First-principles data

[PET-OMat-S+D3(BJ) (machine-learned potential)] CuAlCOCl₄ [P1̄, triclinic], +1% [100] uniaxial strain, lateral dimensions fixed: strain energy = 0.537 meV per atom, uniaxial stress (tension positive) = 0.089 GPa
[SevenNet-0 (machine-learned potential)] lanthanum bismuth aluminum oxide (LaBiAl₂O₆) [Imm2, orthorhombic], uniaxially strained by +3% along [100]: strain energy = 7.141 meV per atom, uniaxial stress (tension positive) = 6.678 GPa
[PBEsol] coesite (silicon(IV) oxide), biaxial ε∥ = -1.2%, (100) plane: strain energy = 2.103 meV per atom, average in-plane stress (tensile positive) = -2.382 GPa
[PET-OMat-S (machine-learned potential)] Zr-Ir-Zn compound ZrIr₂Zn [P4/mmm, tetragonal], biaxial ε∥ = +0.75%, (110) plane: strain energy = 2.061 meV per atom, average in-plane stress (tensile positive) = 2.784 GPa
[SevenNet-0 (machine-learned potential)] sodium lithium tin oxide (Na₂Li₂SnO₄) [C2/m, monoclinic], uniaxially strained by -1.5% along [100]: strain energy = 0.955 meV per atom, uniaxial stress (tension positive) = -1.617 GPa
[PET-OMat-S (machine-learned potential)] Al₅P₂AsSb₂ [R3m, rhombohedral], biaxial ε∥ = -3%, (0001) plane: strain energy = 18.44 meV per atom, average in-plane stress (tensile positive) = -4.094 GPa
[r²SCAN-L] A15 Ta₃Sn, uniaxially strained by -1.5% along [111] (remark: doubtful: the k-mesh, or the interpolation on it, may be too coarse): strain energy = -0.340 meV per atom, uniaxial stress (tension positive) = 0.063 GPa
[PBEsol+D3] gamma-H₄NBr, uniaxially strained by +1.5% along [100]: strain energy = 0.282 meV per atom, uniaxial stress (tension positive) = 0.609 GPa
[MACE-MPA-0 (machine-learned potential)] Ga5Al2SbAs6 [R3m], +2% uniaxial strain along [11-20]: strain energy = 2.407 meV per atom, uniaxial stress (tension positive) = 1.568 GPa
[PET-OMat-S (machine-learned potential)] Mn-Co-Ga compound MnCo₃Ga₄ [P4/mmm, tetragonal], uniaxially strained by +3% along [001] (remark: doubtful: it relaxed to a cell whose proportions differ from the given one's by over 8%): strain energy = 2.530 meV per atom, uniaxial stress (tension positive) = 2.271 GPa
[r²SCAN+D3(BJ)-ATM] rubidium silver rhodium hydride (Rb₂AgRhH₆) [P3̄m1, trigonal], under biaxial strain of -4.5% in the (0001) plane, other dimensions fixed: strain energy = 11.26 meV per atom, average in-plane stress (tensile positive) = -2.800 GPa
[PBEsol] alpha-Ga2O3 [R-3c], +3% biaxial strain in the (10-10) plane: strain energy = 18.42 meV per atom, average in-plane stress (tensile positive) = 10.04 GPa